Q: What does rev-vdW-DF2 give for N2O adsorbed on Ru(0001) precovered with 1.9 (Cp) per nm² (1.59 nm² cell) (remark: this method missed its lab check on clean surfaces)?
A: The Ead (negative = bound) is -1.50 eV.

Task: estimate the optB88-vdW//rev-vdW-DF2 result for B-precovered Mo(110) (23.2 B per nm²) with adsorbed MoOF4 (slab area 1.12 × 10⁻¹⁴ cm² per cell) (remark: the same calculation in rev-vdW-DF2 missed its lab check on clean surfaces).
Answer: Ead (negative = bound) -0.69 eV

Task: estimate the ωB97M-V//r2SCAN+rVV10 result for SiH2(NEt2)2 adsorbed on amorphous Al2O3 with 7.2 F per nm² (non-dissociative adsorption, θ = 0.45 nm⁻²) (remark: not checked against measurements; one small patch, and a learned potential made the glass; the surface is metastable, as it has a lower form).
Answer: energy of adsorption, negative when adsorption is favorable -2.00 eV

Task: estimate the rev-vdW-DF2 result for adsorbed SiH2I2 on the Co/Si-terminated (100) surface of CoSi at a cyclopentadienyl precoverage of 1.9 nm⁻² (slab area 1.56 × 10⁻¹⁴ cm² per cell) (remark: this method missed its lab check on clean surfaces; it may split as it lands).
Answer: Ead (negative = bound) -2.49 eV

Task: estimate the r2SCAN+rVV10//rev-vdW-DF2 result for HI on iodine-covered, Al-terminated θ-CuAl2(001) (I coverage 6.8 nm⁻²) (slab area 1.46 × 10⁻¹⁴ cm² per cell) (remark: the same calculation in rev-vdW-DF2 missed its lab check on clean surfaces).
Answer: Ead (negative = bound) -0.28 eV

Q: What does RPBE//rev-vdW-DF2 give for Ru(EtCp)2 adsorbed on Al-terminated RuAl(100) precovered with 6.2 CH3 per nm² (slab area 1.61 × 10⁻¹⁴ cm² per cell) (remark: the same calculation in rev-vdW-DF2 missed its lab check on clean surfaces)?
A: The Ead (negative = bound) is 1.28 eV.

Q: What does RPBE//rev-vdW-DF2 give for C2H4* on Al-terminated D0₂₃ (tI16) ZrAl3(110) (remark: the same calculation in rev-vdW-DF2 missed its lab check)?
A: The Ead (negative = bound) is -0.55 eV and the formation energy relative to CH4(g) and H2(g) is 1.88 eV.

Task: estimate the HSE06-D3//r2SCAN+rVV10 result for Hf(NMe2)4 adsorbed on AlN(0001), with three F for every four top Al atoms (non-dissociative adsorption, θ = 1.00 nm⁻²) (remark: not checked against measurements; partly dissociated, with a bond stretched by over 18%; the slab has an unscreened polarization field; a bond of the surface opens).
Answer: energy of adsorption, negative when adsorption is favorable -5.30 eV

Task: estimate the rev-vdW-DF2 result for Si2Cl6/iPr-dad-covered CoSi2(111) (Si-terminated, 0.7 iPr-dad/nm²) (1.49 nm² cell, iPr-dad: 1,4-diisopropyl-1,4-diazabutadiene) (remark: this method missed its lab check on clean surfaces).
Answer: Ead (negative = bound) -0.70 eV

Q: What does RPBE-D3//r2SCAN+rVV10 give for CF2 adsorbed on bare monoclinic WO3(001) (coverage 0.92 per nm², intact) (remark: not checked against measurements; a self-trapped state could be lower; the gap nearly closes, so it's sensitive to the cell and method)?
A: The energy of adsorption, negative when adsorption is favorable is -1.61 eV.

Task: estimate the RPBE-D3//r2SCAN+rVV10 result for iPrOH adsorbed on amorphous HfO2 with 6.7 F per nm² (coverage 0.84 per nm², intact) (remark: not checked against measurements; one small patch, and a learned potential made the glass; the surface is metastable, as it has a lower form; a bond of the surface opens).
Answer: energy of adsorption, negative when adsorption is favorable -1.36 eV

Task: estimate the rev-vdW-DF2//r2SCAN+rVV10 result for SiH2(NHtBu)2 adsorbed on Si0.5Ge0.5(100), with OH on each dimer's Si and H on its Ge, on alternate sides of the row (non-dissociative adsorption, θ = 0.41 nm⁻²) (remark: not checked against measurements; one random arrangement of the alloy).
Answer: energy of adsorption, negative when adsorption is favorable -0.99 eV

Task: estimate the r2SCAN+rVV10 result for BF3 adsorbate on a bare hexagonal La2O3(0001) slab (non-dissociative adsorption, θ = 0.83 nm⁻²) (remark: not checked against measurements).
Answer: energy of adsorption, negative when adsorption is favorable -2.63 eV

Q: What does rev-vdW-DF2//r2SCAN+rVV10 give for InMe3 adsorbed on β-Si3N4(0001) with 6.0 Si-H and 6.0 NH per nm² (non-dissociative adsorption, θ = 0.67 nm⁻²) (remark: not checked against measurements)?
A: The energy of adsorption, negative when adsorption is favorable is -0.71 eV.

Task: estimate the r2SCAN+rVV10//rev-vdW-DF2 result for Al(N(CH3)2)2(dmap) adsorbed on Al/Cu-terminated η2-CuAl(001) (axes b < c < a) (dmap: 1-dimethylamino-2-propoxide) (remark: the same calculation in rev-vdW-DF2 missed its lab check).
Answer: Ead (negative = bound) -3.73 eV and formation energy referenced to solid Al and gas-phase CH4, H2O, NH3 and H2 3.55 eV

Q: What does optB88-vdW//rev-vdW-DF2 give for HI on the (111) surface of rhodium precovered with 3.0 PF3 species per nm² (slab area 1.01 × 10⁻¹⁴ cm² per cell) (remark: the same calculation in rev-vdW-DF2 missed its lab check on clean surfaces)?
A: The Ead (negative = bound) is -0.89 eV.

Task: estimate the rev-vdW-DF2 result for SiHCl3 adsorbed on Si-terminated Mo3Si(110) precovered with 17.7 Mo per nm² (1.35 nm² cell) (remark: this method missed its lab check on clean surfaces; an adsorbed state may be short-lived; it may split as it lands).
Answer: Ead (negative = bound) -1.23 eV and weakening of adsorption relative to the clean surface (positive if weaker) -0.74 eV

Task: estimate the r2SCAN+rVV10//rev-vdW-DF2 result for H2 adsorbed on Ir(211) precovered with 14.6 F per nm² (1.09 nm² cell) (remark: the same calculation in rev-vdW-DF2 missed its lab check on clean surfaces; the layer has a lower arrangement that the search missed).
Answer: Ead (negative = bound) -0.06 eV

Q: What does optB88-vdW//rev-vdW-DF2 give for SiH2I2 on CH-precovered (6.4 nm⁻²) Si-terminated tetragonal WSi2(112) (slab area 1.24 × 10⁻¹⁴ cm² per cell) (remark: the same calculation in rev-vdW-DF2 missed its lab check on clean surfaces; the surface itself rearranges)?
A: The Ead (negative = bound) is -0.73 eV and the weakening of adsorption relative to the clean surface (positive if weaker) is -0.03 eV.

Q: What does r2SCAN+rVV10 give for GaCl3 on H-terminated Si(111), all top-layer Si dangling bonds capped by H (non-dissociative adsorption, θ = 0.87 nm⁻²) (remark: not checked against measurements; counts from the monomer, though the vapour can be largely dimers)?
A: The energy of adsorption, negative when adsorption is favorable is -0.56 eV.

Q: What does RPBE//rev-vdW-DF2 give for a H2 adsorbate on Al-terminated Al3Ta(110) bearing 21.5 H atoms nm⁻² (slab area 1.4 × 10⁻¹⁴ cm² per cell) (remark: the same calculation in rev-vdW-DF2 missed its lab check on clean surfaces; the layer is metastable)?
A: The Ead (negative = bound) is 0.02 eV and the weakening of adsorption relative to the clean surface (positive if weaker) is 0.01 eV.

Q: What does rev-vdW-DF2//r2SCAN+rVV10 give for CoCp(CO)2 adsorbed on a free monolayer of WS2 (non-dissociative adsorption, θ = 0.72 nm⁻²) (remark: not checked against measurements)?
A: The energy of adsorption, negative when adsorption is favorable is -0.48 eV.

Q: What does r2SCAN+rVV10//rev-vdW-DF2 give for AlH3(N(CH3)3) adsorbed on Al/Ni-terminated NiAl(110) precovered with 3.0 (EtCp) per nm² (slab area 1.64 × 10⁻¹⁴ cm² per cell) (remark: the same calculation in rev-vdW-DF2 missed its lab check on clean surfaces)?
A: The Ead (negative = bound) is -1.43 eV.

Q: What does rev-vdW-DF2 give for SiH4 adsorbed on Ru/Si-terminated CsCl-type RuSi(110) precovered with 2.1 tmm per nm² (0.97 nm² cell, tmm: trimethylenemethane) (remark: this method missed its lab check on clean surfaces; it may split as it lands)?
A: The Ead (negative = bound) is -1.61 eV.

Task: estimate the RPBE-D3//r2SCAN+rVV10 result for PH3 adsorbed on bare GaSb(110) (coverage 0.63 per nm², intact) (remark: the same calculation in r2SCAN+rVV10 missed its lab check).
Answer: energy of adsorption, negative when adsorption is favorable -0.59 eV

Q: What does rev-vdW-DF2//r2SCAN+rVV10 give for N2 adsorbed on Cl-terminated Ge(100)-(2×1) with one Cl per dimer atom (non-dissociative adsorption, θ = 0.78 nm⁻²) (remark: not checked against measurements)?
A: The energy of adsorption, negative when adsorption is favorable is -0.08 eV.

Q: What does r2SCAN+rVV10 give for Si(OEt)4 adsorbed on bare In0.5Ga0.5As(110) (non-dissociative adsorption, θ = 0.51 nm⁻²) (remark: this method missed its lab check; the alloy is an ordered stand-in)?
A: The energy of adsorption, negative when adsorption is favorable is -1.45 eV.

Task: estimate the rev-vdW-DF2//r2SCAN+rVV10 result for SiHCl3 adsorption on GaN(0001) covered by NH2 on 0.75 and NH3 on 0.25 of the top Ga atoms (non-dissociative adsorption, θ = 0.95 nm⁻²) (remark: not checked against measurements; the slab has an unscreened polarization field).
Answer: energy of adsorption, negative when adsorption is favorable -0.33 eV

Q: What does HSE06-D3//r2SCAN+rVV10 give for EtOH adsorbed on GaAs(100)-(2×2), ending in As dimers with one H each (non-dissociative adsorption, θ = 0.78 nm⁻²) (remark: not checked against measurements)?
A: The energy of adsorption, negative when adsorption is favorable is -0.49 eV.

Q: What does rev-vdW-DF2 give for NH3 adsorbed on Al/Co-terminated CoAl(110) precovered with 3.3 I per nm² (0.91 nm² cell) (remark: this method missed its lab check on clean surfaces)?
A: The Ead (negative = bound) is -1.06 eV and the weakening of adsorption relative to the clean surface (positive if weaker) is -0.11 eV.

Q: What does optB88-vdW//rev-vdW-DF2 give for atomic I adsorbed on Si-terminated IrSi(011) (axes b < a < c) precovered with 5.1 F per nm² (1.57 nm² cell) (remark: the same calculation in rev-vdW-DF2 missed its lab check on clean surfaces)?
A: The Ead (negative = bound) is -2.44 eV and the weakening of adsorption relative to the clean surface (positive if weaker) is 0.12 eV.

Task: estimate the RPBE//rev-vdW-DF2 result for SiH3CH3 adsorbed on Si-terminated PtSi(011) (axes b < a < c) precovered with 7.6 F per nm² (1.58 nm² cell) (remark: the same calculation in rev-vdW-DF2 missed its lab check on clean surfaces; the surface itself rearranges; the layer rearranges into a lower form than its reference; it may split as it lands; the layer has a lower arrangement that the search missed; may include a further rebuilding of the surface).
Answer: Ead (negative = bound) 0.26 eV